DFT results

VHfO₄ (P2/c), (010) slab, 5.1 Å film / PBEsol / WF 4.96 eV
NbZrNO₃ (P2₁), Va_{N}⁰, 24-atom cell, from the pure elements / r2SCAN / defect formation enthalpy ΔH_f 3.15 eV
ZrSeTe (P6₃mc), ultrathin sheet, 1 layer / r2SCAN+D3(BJ) / mean distance to the closest neighbouring atom 2.762 Å / vertical distance between the top and bottom atoms 3.317 Å / lattice constant a 3.899 Å
TiRu3Al2 (Cmmm), (010) surface, 12.7 Å film / r2SCAN / mean distance to the closest neighbouring atom 2.574 Å / separation of the film's two opposite outermost atomic planes 10.52 Å / minimum nearest-neighbour distance 2.565 Å